Nb4AlGeC2 [P-6m2], (11-20) surface, 6.3 Å film by DFT (PBEsol) (remark: doubtful) -> electronic DOS in a window of about ±0.2 eV centered on the Fermi energy 0.621 states/eV per atom
tetragonal ZrNi2In5 [No. 139], (100) surface plane, film thickness 4.3 Å by DFT (PBEsol) -> electronic DOS in a window of about ±0.2 eV centered on the Fermi energy 0.885 states/eV per atom
orthorhombic TaMoSi [No. 62], (100) surface plane, film thickness 13.6 Å by DFT (r2SCAN) -> electronic DOS in a window of about ±0.2 eV centered on the Fermi energy 0.647 states/eV per atom
TaPt, (110)-oriented film, t_film ≈ 9 Å, surface ∥ parent {11-22}_hex, Pd replacing the outermost Pt by WC -> electronic DOS in a window of about ±0.2 eV centered on the Fermi energy 0.795 states/eV per atom
orthorhombic Ti2RuNiGe2 [No. 31], (100) surface plane, film thickness 5.7 Å by HSE03 (remark: doubtful: the cells may differ in a second way, such as a distortion that only some of them made, so their differences needn't come from the stated change) -> electronic DOS in a window of about ±0.2 eV centered on the Fermi energy 0.380 states/eV per atom
trigonal Ni2CuIn2 [No. 164], (10-10) surface plane, film thickness 14.3 Å by N12 -> electronic DOS in a window of about ±0.2 eV centered on the Fermi energy 0.540 states/eV per atom
trigonal Ca2Cu4SiGe [No. 164], (10-10) surface plane, film thickness 7.1 Å by optB88-vdW -> electronic DOS in a window of about ±0.2 eV centered on the Fermi energy 0.323 states/eV per atom
orthorhombic LaYNi2Ge4 [No. 38], (110) surface plane, film thickness 5.9 Å by DFT (PBEsol) -> electronic DOS in a window of about ±0.2 eV centered on the Fermi energy 0.514 states/eV per atom
cubic ScPtAgIn [No. 216], (110) surface plane, film thickness 7.0 Å by DFT (r2SCAN) (remark: doubtful) -> electronic DOS in a window of about ±0.2 eV centered on the Fermi energy 0.471 states/eV per atom
tetragonal Au2Cu [No. 139], (001) surface plane, film thickness 22.9 Å by DFT (r2SCAN) (remark: doubtful) -> electronic DOS in a window of about ±0.2 eV centered on the Fermi energy 0.245 states/eV per atom
tetragonal TaMn5Al4 [No. 123], (110) surface plane, film thickness 8.4 Å by hybrid DFT (HSE06) -> electronic DOS in a window of about ±0.2 eV centered on the Fermi energy 0.368 states/eV per atom, spin polarization near EF -30.15 %, maximum local spin moment 3.800 Bohr magnetons
tetragonal PdAuIn2 [No. 123], (110) surface plane, film thickness 7.0 Å by HSE12 (remark: doubtful: the k-mesh, or the interpolation on it, may be too coarse) -> electronic DOS in a window of about ±0.2 eV centered on the Fermi energy 0.270 states/eV per atom